ZrWAlC (space group P3m1), P3m1 order with 33% unlike pairs by SevenNet-l3i5 (machine-learned potential) -> transverse sound velocity v_t of the polycrystalline aggregate 2.548 km/s, θ_D^el 343.3 K
ordered Ge0.125Si0.875 (space group Amm2, no. 38) by PBEsol -> transverse sound velocity v_t of the polycrystalline aggregate 4.697 km/s, θ_D^el 567.1 K